Calculations on FeSi-type cobalt monogermanide (at 20 GPa) with r2SCAN meta-GGA yield a volume of 11 Å³ per atom.

Calculations on CoPd (Pmmn) (+1.5% biaxial strain in the (010) plane) with GGA-PBEsol yield a lattice constant a of 2.676 Å, a lattice constant b of 3.466 Å, a lattice constant c of 5.506 Å, a density of 10.75 g/cm³, a mean distance to the nearest neighbour of 2.491 Å and a shortest distance from Co to its first shell of neighbours of 2.462 Å.

Calculations on ScCo₄Si (P6̄m2, No. 187) with r2SCAN meta-GGA (remark: doubtful: it includes the strain energy of another functional's geometry) yield an energy of formation of -0.3 eV per atom.

With GGA-PBE, we obtain for HfZr₂TaN₄ (P3m1, No. 156) (-1.5% biaxial strain in the (0001) plane, other dimensions held) a density of states within about 0.4 eV of the Fermi level of 0.324 states/eV per atom, an energy relative to the unstrained cell of 11.37 meV/atom and a mean in-plane stress, positive in tension of -10.55 GPa.